Computed values

Mo(CH2CHCH2)Cp(CO)2 adsorbed on Mo(321) precovered with 1.8 CH2CHCH2 per nm², 1.67 nm² cell
functional: RPBE//rev-vdW-DF2
remark: the same calculation in rev-vdW-DF2 missed its lab check on clean surfaces; the layer rearranges into a higher form than its reference, and a lower one may exist; an adsorbate's ring lies on the surface, and has nearly left its metal; an adsorbed state may be short-lived; the search may have missed a lower arrangement of the layer
shift in adsorption energy vs. the clean surface (positive if weaker): 1.10 eV

HCOOH/Ru(10-15) with 1.8 EtCp nm⁻² preadsorbed, slab cell with a surface area of 1.69 nm²
functional: r²SCAN+rVV10//rev-vdW-DF2
remark: the same calculation in rev-vdW-DF2 missed its lab check on clean surfaces; an adsorbed state may be short-lived; the clean surface's cell may differ in width
shift in adsorption energy vs. the clean surface (positive if weaker): 0.04 eV

Ir(hfac)(CO)2 adsorbed on Ir(211) precovered with 5.5 CH3 per nm², 1.82 nm² cell, hfac: hexafluoroacetylacetonate
functional: optB88-vdW//rev-vdW-DF2
remark: the same calculation in rev-vdW-DF2 missed its lab check on clean surfaces; an adsorbed state may be short-lived
shift in adsorption energy vs. the clean surface (positive if weaker): 1.42 eV

SiH2Cl adsorbed on Co/Si-terminated CoSi(100) precovered with 0.6 iPr-dad per nm², 1.56 nm² cell, iPr-dad: 1,4-diisopropyl-1,4-diazabutadiene
functional: optB88-vdW//rev-vdW-DF2
remark: the same calculation in rev-vdW-DF2 missed its lab check on clean surfaces; the clean surface's cell may differ in width
shift in adsorption energy vs. the clean surface (positive if weaker): -0.15 eV